Calculated properties

## NaTlO2 [R-3m], temperature: 300
Boltzmann equation in PET-MAD (on a structure that the potential relaxed and DFT didn't) results
orientationally averaged κph at T = 300 K from the BTE with MLIP force constants: 5.60 W m-1 K-1
highest principal lattice thermal conductivity at 300 K from the Peierls–Boltzmann equation with a machine-learned force field: 6.50 W m-1 K-1
κL along the lowest-κ direction at 300 K (MLIP, BTE): 3.80 W m-1 K-1
ratio of maximum to minimum directional lattice thermal conductivity at 300 K from the Boltzmann transport equation with a machine learning interatomic potential: 1.72
orientation-averaged phonon thermal conductivity at 300 K excluding phonon-isotope scattering (BTE with MLIP force constants): 5.60 W m-1 K-1
mean relative phonon linewidth at 300 K (BTE, machine-learning potential): 4.6 %

## SrPb4Er4Se11 [C2/m], temperature: 300
r²SCAN results
largest principal value of the r2SCAN BTE lattice thermal conductivity tensor at 300 K: 1.26 W m-1 K-1
isotropic average of the lattice thermal conductivity tensor at 300 K without isotopic disorder (phonon Boltzmann equation, r2SCAN meta-GGA): 0.83 W m-1 K-1
τ_4ph⁻¹/τ_tot⁻¹ for heat-carrying modes (r2SCAN-BTE, T = 300 K): 13 %
phonon mean free path at 50% cumulative lattice thermal conductivity at 300 K (BTE, r2SCAN): 11.7 nm

## Hg2Sn3S8 [C2/m]
r2SCAN+rVV10 results
density ρ: 5.60 g/cm^3
E_compound − E_competing phases: 29 meV/atom
cohesive energy of the solid: 3.21 eV/atom

## LiCu3Zn2 [P-3m1]
GGA-PBEsol results
mean linear thermal expansion coefficient at 300 K (full QHA, PBEsol): 22.9 ×10⁻⁶ K⁻¹
proportion of the positive thermal expansion contribution cancelled by negative-Grüneisen phonons at 300 K in PBEsol: 0.0 %

## Li3VS4 [P-43m]
r²SCAN results
mean atomic volume: 26.1 Å³/atom

## LiBa2Au [R3m]
r²SCAN results
mean atomic volume: 40.2 Å³/atom

## LaAcGa2O6 [R32]
r²SCAN results
density ρ: 8.27 g/cm^3
E_compound − E_competing phases: 6 meV/atom
cohesive energy of the solid: 5.98 eV/atom

## La2SnS4 [Cc]
r2SCAN+rVV10 results
net magnetic moment μ: 0.00 μB/atom

## PmErIn2Te4 [R-3m]
r²SCAN results
mean atomic volume: 34.4 Å³/atom

## Sn2Sb3Te2 [R-3m]
r2SCAN, for the best-conducting or the mean polarisation results
lowest plasmon excitation energy (polarization-averaged or polarized along the best-conducting direction): 15.71 eV

## Hf2CoCuSn2 [I-42d], element: Sn
PBEsol, harmonic results
PBEsol frequency of the lowest zone-center optical mode (imaginary given as negative): 84 1/cm
highest zone-centre vibrational frequency in PBEsol neglecting LO–TO splitting: 240 1/cm
lowest phonon frequency at cell-doubling q-points (PBEsol, negative if imaginary): 65 1/cm
largest imaginary phonon frequency from PBEsol (shown as negative, 0 if none): 0 1/cm
upper edge of the PBEsol phonon spectrum: 261 1/cm
PBEsol mean phonon frequency ⟨ω⟩: 161 1/cm

## RbWOCl5 [P1]
the Bethe-Salpeter equation (on r2SCAN's bands) results
S1 exciton binding energy (BSE): 1.586 eV
first bright exciton energy above S1: 644 meV
total oscillator strength of the first bright excitonic transition: 0.20 per nm³
exciton singlet–triplet splitting: 102.3 meV